{"compound": "LaBi2", "space_group": "C2/m, #12", "method": "DFT (PBEsol)", "logarithmic average phonon frequency ω_log with spin-orbit coupling [meV]": 8.0, "London penetration depth λL in the clean limit, including SOC [nm]": 61, "clean-limit coherence length with SOC [nm]": 4412, "λ⟨ω²⟩ with SOC [meV²]": 35}